DFT results

ordered Sn0.5Ge0.5Bi2Te4 [C2/m] was studied in r²SCAN+rVV10, where its mean Bi-site bond distance (CN = 6) equals 3.166 Å. Within r²SCAN, Sn2BiTeSe3 [C2] is found to have a mean Bi-site bond distance (CN = 6) of 3.015 Å. Within HSE, Na2ScBiSe2S2 [P2/m] is found to have a mean Bi-site bond distance (CN = 6) of 2.834 Å. Y6Bi5S [C2/m] was studied in r²SCAN, where its mean Bi-site bond distance (CN = 6) equals 3.126 Å. Within r²SCAN, Bi2O5 [C2/c] is found to have a mean Bi-site bond distance (CN = 6) of 2.131 Å.